Simulation summary

a free-standing (010) film of 2 cation layers cut from monoclinic (P21/c) Hf0.5Zr0.5O2, Hf and Zr in alternate planes, bare by r2SCAN+rVV10 (remark: not checked against measurements; it may have no barrier to the lower form; only metastable) => surface energy (mean of both faces) 2.42 J/m², energy relative to the bulk monoclinic (P21/c) phase 2005.5 meV per cation, energy above the lowest structure found for this film 1067 meV per cation, magnitude of the difference between its faces' vacuum levels 0.25 eV
a free-standing (001) film of 6 cation layers cut from monoclinic (P21/c) HfO2, with 1 NH3 taken up on each face per 26 Å² cell by HSE06 on r2SCAN+rVV10 geometries (remark: not checked against measurements) => surface energy (mean of both faces, relative to the crystal and free NH3 at 0 K) 0.83 J/m², energy relative to the bulk monoclinic (P21/c) phase and free NH3 at 0 K 228.7 meV per cation, energy change from the bare film (per NH3 taken up, negative if favorable) -1.280 eV
m-ZrO2 (010) slab in vacuum (P21/c, 6 cation layers), with 4 H2O taken up on each face per 27 Å² cell by r2SCAN on r2SCAN+rVV10 geometries (remark: the same calculation in r2SCAN+rVV10 missed its lab check) => surface energy (mean of both faces, relative to the crystal and free H2O at 0 K) -0.98 J/m², energy change from the bare film (per H2O taken up, negative if favorable) -0.991 eV